First-principles data

[r2SCAN] TiW7 (space group No. 229), neutral titanium vacancy defect (v_Ti), Ti-rich: energy of formation = 4.77 eV
[PBE0] sinoite (disilicon dinitride oxide), oxygen vacancy defect (v_O): metastable (2+/+) defect level above the top of the valence band = 2.07 eV, metastable (+/0) defect level above the top of the valence band = 1.37 eV
[DD-RSH-CAM] LaCuOS (space group P4/nmm), S vacancy: (−/2−) defect level above the top of the valence band = 3.13 eV, (−/2−) defect level below the bottom of the conduction band = 0.41 eV
[r2SCAN] dichromium phosphide (Cr2P) (space group No. 189), (10-10) face, top layer Cr, then P: surface energy γ = 1.50 J m-2